formula & space group & system & functional & remark & result \\
\hline
amorphous Si3N4 with 4.3 NH2 and 4.3 NH per nm² & - & bis(cyclopentadienyl)ruthenium adsorbed on a full inhibitor layer of acetylacetone (enol) (bound by Hacac + NH2* → C5H7O2* + NH3; 3.4 per nm²), less one molecule per cell,, 1.16 nm² cell & r2SCAN+rVV10 & not checked against measurements; one patch of a glass that a learned potential made; the slab has a lower form & molecular adsorption energy (negative if bound) -0.74 eV \\
amorphous In-Ga-Zn oxide (In:Ga:Zn = 10:1:1) & - & O atom (bonded to 2 In and 1 Ga; 2.41 Å from the defect) at interstitial H (charge +1; as a hydroxyl; nearest metals In at 2.6 Å, In at 2.7 Å, In at 2.7 Å, Ga at 2.9 Å and In at 3.0 Å) & HSE06 on r2SCAN geometries & such values missed their lab check; a learned potential made the glass; the sign means little, as η is near 1 & quadrupole coupling C_Q of ¹⁷O 4.12 MHz \\
the reaction CHOH* → COH* + H* on Pt(111) & - & - & rev-vdW-DF2 & not checked against measurements & reaction energy (each species adsorbed separately) -0.60 eV \\
o-hafnium oxide & Pca2₁, orthorhombic & substitutional titanium on the hafnium site (Ti_Hf), spin-polarized, total moment 2 μB at charge state +2 and 1 μB at charge state +1 & DD-r2SCAN & the same atoms are lower as another defect & mass-weighted displacement ΔQ between the charge states (+2/+1) 3.60 amu^½ Å; largest displacement of an atom between the charge states (+2/+1) 0.19 Å \\